When a Ti4CrBi2(110) slab (I4/mcm) is calculated with r2SCAN meta-GGA, the work function φ is 4.95 eV. We ran band alignment (HSE06, as a correction to r²SCAN+rVV10) on a Rb2SnO2S(110) slab (Cmcm) (remark: about 0.6 eV more on a face of like energy) and found that its ΔEc relative to Si (HSE06, lowest-energy surface) is 3.56 eV. We ran r2SCAN meta-GGA on Ba4BiO6 (R-3c) and found that its bulk modulus K is 77 GPa. When Ba2Y2O5 (C2/m) is calculated with r²SCAN (on a learned potential's structures, which DFT didn't relax again where its forces were small, with any size correction from that potential's own relaxations), the migration energy Em of Cu_i along the easiest route is 1.673 eV. We ran PBE0 on HgZn7Ge8Te8O48 (P312) and found that its calculated Eg is 4.26 eV. We ran r²SCAN+rVV10 on Li2In2SiSe6 (Cc) and found that its mass density is 4.47 g cm⁻³, its formation energy with respect to competing phases is -10 meV/atom and its E_coh per atom is 3.58 eV/atom. As measured, Li2In2SiSe6 (Cc) has a density of 4.489 g/cm³ (monoclinic, from X-ray cell). We ran r2SCAN meta-GGA on orthorhombic tungsten monophosphide and found that its mass density is 12.27 g cm⁻³, its formation energy with respect to competing phases is 34 meV/atom, its E_coh per atom is 6.07 eV/atom and its density of states at the Fermi level is 0.37 per eV per atom. As measured, WP (Pnma) has a density of 12.4 g/cm³. We ran DFT (PBEsol) on La3AgSn3 (C2/m) and found that its bulk modulus K is 65 GPa. When ZrGe2O6 (P42/mnm) is calculated with G0W0@r²SCAN (with r²SCAN's spin-orbit coupling added), the calculated lowest direct G₀W₀ quasiparticle gap including SOC is 5.01 eV and the calculated difference between the direct and fundamental band gaps (G0W0+SOC) is 0.00 eV. We ran r²SCAN+U on Mn13Ga4Ge2Sb2O28 (C2/m) and found that its volume is 12.1 Å3/atom. When Ba6CeO8 (Fm-3m) is calculated with r2SCAN meta-GGA, the self-trapped hole level depth is 1.10 eV and the hole self-trapping energy is 0.31 eV. When GeAs2Te4 (R-3m) is calculated with HSE06 hybrid DFT, the calculated Eg is 0.45 eV. We ran r2SCAN meta-GGA on a neutral manganese vacancy (V_Mn) in ScMnPt2 (I4/mmm) (manganese-rich environment) and found that its formation energy E_f is 1.46 eV. When Mg2HgZn2Se5 (I-4m2) is calculated with DD-r²SCANH with spin-orbit coupling, the calculated Eg is 2.23 eV. When a MgHgSn2As4(123) slab (I-4) is calculated with r²SCAN+rVV10, the surface formation energy is 0.71 J/m². When ordered BeTe0.5Se0.5 (P-4m2) is calculated with G0W0@r²SCAN, the calculated G₀W₀ quasiparticle band gap is 3.25 eV. When ThRu2P2 (Pnma) is calculated with the study of doping limits (r²SCAN+rVV10, against HSE06's band edges), the depth of the n-type pinning level below the bottom of the conduction band is -0.202 eV and the p-type pinning energy relative to the VBM is -0.91 eV. We ran r²SCAN+rVV10 on Na3GdI3Br3 (R3) and found that its mass density is 4.15 g cm⁻³, its formation energy with respect to competing phases is 34 meV/atom and its E_coh per atom is 3.35 eV/atom. We ran r2SCAN meta-GGA on the (201) surface of WMo (Cmmm) and found that its surface formation energy is 3.72 J/m². When Cu2InAlTe4 (I-4) is calculated with HSE06+D3, the calculated Eg is 1.75 eV. We ran r²SCAN+rVV10 on BaMn2O4 (Pbcm) and found that its net magnetic moment μ is 0.00 μB/atom. We ran r2SCAN meta-GGA on the (10-14) surface of CaHfAs2 (R-3m) and found that its surface formation energy is 0.65 J/m². We ran r2SCAN meta-GGA on the (201) surface of ZrTa3C4 (Cmmm) and found that its work function φ is 3.35 eV. We ran r2SCAN meta-GGA on a ScTi2N2(01-15) slab (R-3m) (remark: on (01−15), with the saddle 0.61 eV below the gas) and found that its activation barrier Ea for dissociative adsorption of NH3(g) calculated with the r2SCAN functional is 0.00 eV. We ran r²SCAN+rVV10 on AgPb4O4Cl (P4/n) and found that its mass density is 8.27 g cm⁻³, its formation energy with respect to competing phases is 11 meV/atom and its E_coh per atom is 3.99 eV/atom. We ran r2SCAN meta-GGA on a Ca3GeO(001) slab (Pnma) and found that its surface formation energy is 0.83 J/m². When Mn2Pt5Ga (Pbam) is calculated with r2SCAN meta-GGA, the largest atom-resolved magnetic moment is 4.09 μ_B, the volume magnetization μ0M is 0.00 T, the absolute spin polarisation at the Fermi level is 0.00 % and the min(E_non-FM) − EFM is -5 meV per magnetic atom. We ran r2SCAN meta-GGA on BaCuSi (P63/mmc) and found that its calculated Eg is 0.00 eV. When Ni6SnTe2 (I4mm) is calculated with r2SCAN meta-GGA, the formation energy per atom is -0.14 eV/atom. We ran r²SCAN, against HSE06's band edges on a fluorine interstitial (F_i) in eulytite (bismuth orthosilicate) and found that its acceptor ionization energy ΔEA from the valence band edge is 0.91 eV and its distance of the deepest charge transition level from the closer band edge is 0.91 eV. We ran r2SCAN meta-GGA on Ga2SiS (I-42d) and found that its volume is 21.5 Å3/atom. When a Dy3NTe3(11-1) slab (P21/c) is calculated with r²SCAN+rVV10 (remark: about 0.9 eV more on a face of like energy; 4f levels left out), the electron affinity χ from a semilocal functional is 3.72 eV and the semilocal ionisation potential IP = E_vac − EV is 5.12 eV.